Calculated properties

an O vacancy with added 2 H near the interface of amorphous Al2O3 on amorphous InGaZnO4, 2.0 Å into the amorphous Al2O3 from interface 1 by TASK (remark: one site in one model; the passivant doesn't stay bonded at the defect; includes a wider rearrangement of the stack; an unsure charge correction; its depth differs with its charge; the same calculation in HSE06 missed its lab check) → E(+4/+2) − EV, with EV of amorphous InGaZnO4 1.72 eV
oxygen vacancy near the a-SiO2/a-InGaZnO4 interface, depth in a-InGaZnO4 = 1.2 Å, relative to interface 2 by HISS (remark: one site in one model; a metastable level in HSE06; the glass itself may hold the carrier; an unsure charge correction; the same calculation in HSE06 missed its lab check) → E(-1/-2) − EV, with EV of amorphous InGaZnO4 3.24 eV
interstitial H near the interface of amorphous HfO2 on amorphous InGaZnO4, 5.4 Å into the amorphous InGaZnO4 from interface 2, bonded to 1 O at charge +1, bonded to 1 O at charge -1 by TASK (remark: one site in one model; one charge is only metastable; the H stays a proton, with its electrons on the stack's own atoms; its depth differs with its charge; the same calculation in HSE06 missed its lab check) → E(+1/0) − EV, with EV of amorphous InGaZnO4 4.01 eV